FeMnNi3 (space group Cmcm) / GGA-PBEsol / spin polarization near E_F: -46.03 % / largest single-site spin moment (m_max): 3.122 μ_B
RhAgP2O8 (space group C2/m), +3% biaxial strain in the (001) plane, other dimensions held / r2SCAN meta-GGA / spin polarization near E_F: -22.39 % / largest single-site spin moment (m_max): 0.510 μ_B / E_strained − E_unstrained: 13.88 meV atom⁻¹ / average in-plane stress (σ_xx + σ_yy)/2 (tensile > 0): 6.407 GPa
VRu4Ge3 (space group I4/mmm) / GAM (remark: doubtful) / spin polarization near E_F: 74.26 %
La2NiO4 (space group I4/mmm), +5.4% shear strain between [100] and [001] / r2SCAN meta-GGA (remark: not the ground state; doubtful) / spin polarization near E_F: 35.97 %
YbMnIn5 (space group P4/mmm) / HSE06 hybrid DFT (remark: doubtful) / spin polarization near E_F: 0.33 %
CsMnF6 (space group R-3m) / mTASK / spin polarization near E_F: 100 % / largest single-site spin moment (m_max): 2.402 μ_B
Ni5AuIn2 (space group I4/mmm) / r²SCAN-L (remark: doubtful) / spin polarization near E_F: -40.51 %
Hf2VAl (space group P4/mmm), on the lattice of Hf2VIn / TASK / spin polarization near E_F: -70.67 % / largest single-site spin moment (m_max): 2.246 μ_B
Nb2SnVS8 (space group Pmm2) / r²SCAN+D3(BJ) (remark: doubtful) / spin polarization near E_F: -12.30 %
Y3CoZn2 (space group P4/mmm) / r²SCAN+rVV10 / spin polarization near E_F: -6.49 % / largest single-site spin moment (m_max): 1.539 μ_B
PtSn2V2S10 (space group P-3m1) / r²SCAN+D3(BJ) / spin polarization near E_F: 81.52 % / largest single-site spin moment (m_max): 1.285 μ_B
CeAu2Ga2 (space group I4/mmm), on the lattice of CeAu2Si2 / OFR2 / spin polarization near E_F: 43.53 %
pyrochlore Y2V2O7, at 3 GPa / GGA-PBEsol / spin polarization near E_F: 97.60 % / largest single-site spin moment (m_max): 1.001 μ_B
Ti4NbCo5 (space group P4/mmm), at 16 GPa / WC / spin polarization near E_F: 7.29 %
Zr4Co3NiSi4 (space group I-42m), +0.5% biaxial strain in the (001) plane / GGA-PBEsol (remark: doubtful: the smearing may have much effect on the result) / spin polarization near E_F: -15.66 % / largest single-site spin moment (m_max): 0.470 μ_B
Fe6Ga2N (space group P4/mmm) / GGA-PBEsol / spin polarization near E_F: -40.65 % / largest single-site spin moment (m_max): 2.247 μ_B / magnetocrystalline anisotropy energy E_MCA (positive favors an easy axis): -0.009 meV atom⁻¹ / magnetocrystalline anisotropy constant K (K > 0 for an easy axis): -0.133 MJ/m³ / local orbital moment on the most magnetic species: 0.039 μ_B
RbCuGaF6 (space group P312) / r2SCAN meta-GGA / spin polarization near E_F: -100 % / largest single-site spin moment (m_max): 0.778 μ_B
C15 PuNi2 (space group Fd-3m) / rMS-RPBEl / spin polarization near E_F: 81.90 % / largest single-site spin moment (m_max): 4.931 μ_B
Cr3Fe (space group Cmcm), -1.6% biaxial strain in the (001) plane / GGA-PBEsol / spin polarization near E_F: 50.38 % / largest single-site spin moment (m_max): 1.041 μ_B / E_strained − E_unstrained: 8.670 meV atom⁻¹ / average in-plane stress (σ_xx + σ_yy)/2 (tensile > 0): -7.904 GPa
Mn3Cr5Fe3Si5 (space group R3m), -1.5% biaxial strain in the (0001) plane / GGA-PBEsol (remark: doubtful) / spin polarization near E_F: 39.61 % / largest single-site spin moment (m_max): 1.925 μ_B / E_strained − E_unstrained: 6.497 meV atom⁻¹ / average in-plane stress (σ_xx + σ_yy)/2 (tensile > 0): -6.218 GPa
Cs2KTiF6 (space group Fm-3m), -2.25% biaxial strain in the (111) plane / DFT-LDA / spin polarization near E_F: 100 % / largest single-site spin moment (m_max): 0.697 μ_B
Nd2Co2Al (space group Immm), at 10 GPa / GGA-PBEsol / spin polarization near E_F: 75.56 % / largest single-site spin moment (m_max): 2.931 μ_B
Cr3Pd (space group Pm-3n), on the lattice of V3Pd / r2SCAN meta-GGA / spin polarization near E_F: -20.64 % / polycrystalline shear modulus in the Voigt-Reuss-Hill approximation: 88.11 GPa / E_VRH: 221.6 GPa / elastic modulus C11: 299.1 GPa / elastic modulus C12: 78.63 GPa / elastic modulus C44: 75.81 GPa
AlCoF6 (space group R-3) / GGA-PBEsol / spin polarization near E_F: -100 % / largest single-site spin moment (m_max): 3.127 μ_B
Hf2VS6 (space group R-3), at 2 GPa / rMGGAC / spin polarization near E_F: 92.64 % / largest single-site spin moment (m_max): 1.259 μ_B
Hf2TiVO8 (space group Pmmn) / GGA-PBEsol / spin polarization near E_F: 95.59 % / largest single-site spin moment (m_max): 0.913 μ_B / energy per atom referenced to the Imm2 atomic arrangement: -1.213 meV atom⁻¹
Mn3Si (space group Pm-3n) / HSE06 hybrid DFT / spin polarization near E_F: -27.63 % / largest single-site spin moment (m_max): 4.048 μ_B [measured: Mn3Si (DO3, Fm-3m): ordered moment = 1.7 μB (for Mn, B site, neutron diffraction)]
FeCoB2 (space group Pmc2_1) / GGA-PBEsol / spin polarization near E_F: -63.76 % / largest single-site spin moment (m_max): 0.999 μ_B
CoAg3 (space group Pm-3m) / HSE06 hybrid DFT (remark: doubtful) / spin polarization near E_F: 3.58 %
FeGe2 (space group I4/mcm) / GGA-PBEsol / spin polarization near E_F: -24.89 % / largest single-site spin moment (m_max): 1.167 μ_B [measured: ordered moment = 1 μB (for Fe, 4.2 K, approximate)]
BaMoF6 (space group R-3), +2.25% shear strain between [11-20] and [0001] / GGA-PBEsol / spin polarization near E_F: 100 % / largest single-site spin moment (m_max): 1.677 μ_B / E_strained − E_unstrained: 0.872 meV atom⁻¹ / shear stress σ_s: 0.576 GPa
Fe2Rh3Pt2Ni (space group Pmm2), on the lattice of Fe2Co3Pt2Ni / r²SCAN-L / spin polarization near E_F: -3.05 % / largest single-site spin moment (m_max): 2.805 μ_B